{"compound": "cubic zinc monoxide", "space_group": "No. 216", "system": "+2.4% uniaxial deformation along [001], cell otherwise fixed", "method": "r²SCAN", "energy relative to the unstrained cell [meV/atom]": 3.689, "uniaxial stress, positive in tension [GPa]": 4.148}